First-principles data

Calculations on rhombohedral In$_4$PAs$_3$ (#160) with DFT (r2SCAN) yield an energy of formation of -0.38 eV/atom.
Calculations on rhombohedral Sc$_2$InAlO$_6$ (#146) with DFT-PBE yield an energy of formation of -2.85 eV/atom.
With vdW-DF-cx, we obtain for hexagonal tantalum(IV) oxide (#194) (remark: doubtful: it includes the strain energy of another functional's geometry) an energy of formation of -2.44 eV/atom.
With PET-MAD-S 1.6 (machine-learned potential), we obtain for trigonal MgCu$_7$S$_6$Se$_2$ (#156) an energy of formation of -0.42 eV/atom.
With DFT-PBE, we obtain for hexagonal GaAlNSb (#187) an energy of formation of 0.78 eV/atom.
Calculations on orthorhombic W$_3$MoSe$_8$ (#25) with DFT (LDA) (remark: doubtful: it includes the strain energy of another functional's geometry) yield an energy of formation of -0.62 eV/atom.
With PET-OMat-S (machine-learned potential), we obtain for tetragonal MnCoPd$_3$Ni$_3$ (#115) an energy of formation of -0.04 eV/atom.
With DFT-PBEsol, we obtain for Ba2ZrSnO6 (P4/mmm) an energy of formation of -2.86 eV/atom.
With DFT-PBE, we obtain for rhombohedral Ni$_3$Cu$_3$Al$_2$ (#166) an energy of formation of -0.29 eV/atom.
Calculations on tetragonal InY$_2$AlN$_4$ (#115) with MACE-MPA-0 (machine-learned potential) yield an energy of formation of -1.00 eV/atom.
Calculations on Ruddlesden–Popper Li$_2$SrNb$_2$O$_7$ (#139) with DFT-PBE yield an energy of formation of -2.72 eV/atom.
With DFT (r2SCAN), we obtain for orthorhombic TiSiGe (#62) an energy of formation of -0.26 eV/atom.